DFT results

Cs2P2Se6 [Immm], at 300 K / r2SCAN+rVV10 / median heat-carrier MFP 8.0 nm / median group velocity of heat-carrying phonons 1.5 km s⁻¹ / median lifetime of heat-carrying phonons 4.9 ps
BiGeTe3 [P-31m, No. 162], absolute temperature 600 K / r2SCAN+rVV10 / median heat-carrier MFP 22 nm / median group velocity of heat-carrying phonons 1.4 km s⁻¹ / median lifetime of heat-carrying phonons 13 ps
stannite CdCu2SiTe4 [I-42m, No. 121], absolute temperature 300 K / r2SCAN+rVV10 / median heat-carrier MFP 120 nm / median group velocity of heat-carrying phonons 1.9 km s⁻¹ / median lifetime of heat-carrying phonons 50 ps
strontium lanthanum iridium oxide (Sr2LaIrO6) [R-3, No. 148], absolute temperature 300 K / r²SCAN / median heat-carrier MFP 4.8 nm / median group velocity of heat-carrying phonons 2.3 km s⁻¹ / median lifetime of heat-carrying phonons 2.1 ps
strontium iron ruthenium oxide (Sr4FeRuO8) [Cmmm, No. 65], absolute temperature 300 K / r2SCAN+U / median heat-carrier MFP 24 nm / median group velocity of heat-carrying phonons 3.3 km s⁻¹ / median lifetime of heat-carrying phonons 7.8 ps
dolomite-type SrSnB2O6 [R-3, No. 148], absolute temperature 600 K / r²SCAN / median heat-carrier MFP 19 nm / median group velocity of heat-carrying phonons 3.0 km s⁻¹ / median lifetime of heat-carrying phonons 4.8 ps
zinc beryllium oxide (Zn3BeO4) [Pmn21, No. 31], absolute temperature 600 K / r²SCAN / median heat-carrier MFP 49 nm / median group velocity of heat-carrying phonons 3.1 km s⁻¹ / median lifetime of heat-carrying phonons 14 ps
YScO2Te [P21/m], at 600 K / r²SCAN / median heat-carrier MFP 12 nm / median group velocity of heat-carrying phonons 2.6 km s⁻¹ / median lifetime of heat-carrying phonons 5.0 ps